| formula | case | method | remark | result |
|---|---|---|---|---|
| amorphous Ta2O5 with 4.7 OH per nm² | reaction OH* + aniline → NHPh* + H2O, 1.27 nm² cell | r2SCAN+rVV10 | one patch of a glass that a learned potential made; the slab has a lower form | Bader atomic charge of the Ta atom taking part in the reaction, at the transition state 2.99 e; Bader atomic charge of the O atom taking part in the reaction, at the transition state -1.23 e; Bader atomic charge of the N atom taking part in the reaction, at the transition state -1.30 e; Bader atomic charge of the H atom taking part in the reaction, at the transition state 0.60 e |
| α-cristobalite SiO2(101) with 4.9 Q3 silanols (single Si-OH) per nm² | reaction O-TaCl4* + AlMe3 → O-TaMeCl3* + AlMe2Cl (ligand swap with a co-reactant; following O-H* + TaCl5 → O-TaCl4* + HCl; the grafted Ta is bonded to one O and one OH of the surface), 1.63 nm² cell | r2SCAN+rVV10 | - | Bader atomic charge Q(Ta) of the reacting atom in the transition-state structure 2.68 e; Bader atomic charge Q(Cl) of the reacting atom in the transition-state structure -0.77 e; Bader atomic charge Q(Al) of the reacting atom in the transition-state structure 2.38 e; Bader atomic charge Q(C) of the reacting atom in the transition-state structure -0.57 e |
| amorphous InGaZnO4 with a surface OH concentration of 6.9 per nm² | reaction O-Ta(NtBu)(NEt2)2* + H2O → O-Ta(NtBu)(NEt2)(OH)* + HNEt2 (co-reactant's ligand exchange; following O-H* + Ta(NtBu)(NEt2)3 → O-Ta(NtBu)(NEt2)2* + HNEt2; the grafted Ta is bonded to two O of the surface), 1.16 nm² cell | r2SCAN+rVV10 | one patch of a glass that a learned potential made; the reference surface relaxed to a lower form | Bader atomic charge Q(Ta) of the reacting atom in the transition-state structure 2.71 e; Bader atomic charge Q(N) of the reacting atom in the transition-state structure -1.23 e; Bader atomic charge Q(O) of the reacting atom in the transition-state structure -1.22 e; Bader atomic charge Q(H) of the reacting atom in the transition-state structure 0.55 e |
| bare cubic TaN(100), distorted | reaction H2 → H* + H* (with one H going to the surface's N), 1.54 nm² cell | r2SCAN+rVV10 | a structure isn't fully relaxed; the ideal slab's distortion is peculiar to this cell | Bader atomic charge of the Ta atom taking part in the reaction, at the transition state 1.78 e; Bader atomic charge of the N atom taking part in the reaction, at the transition state -1.59 e |
| hydroxylated h-La2O3(0001) with 10.0 OH/nm² | reaction O-H* + Ta(NtBu)(NEt2)3 → O-Ta(NtBu)(NEt2)2* + HNEt2 (first ligand exchange), 1.20 nm² cell | r2SCAN+rVV10 | crowded by its periodic images | Bader atomic charge Q(Ta) of the reacting atom in the transition-state structure 2.62 e; Bader atomic charge Q(N) of the reacting atom in the transition-state structure -1.18 e |
| bare Ru(0001) | reaction Ta(NMe2)5 → Ta(NMe2)4* + NMe2* (Ta(NMe2)5 = pentakis(dimethylamido)tantalum) at a full inhibitor layer of bis(dimethylamino)dimethylsilane (bound by SiMe2(NMe2)2 → SiC6H17N2* + ½ H2; 1.9 per nm²), less one molecule per cell,, 1.57 nm² cell | r2SCAN+rVV10 | an unconfirmed saddle; the inhibitors move aside, over an unknown barrier | Bader atomic charge of the Ta atom taking part in the reaction, at the transition state 2.25 e; Bader atomic charge of the N atom taking part in the reaction, at the transition state -1.08 e |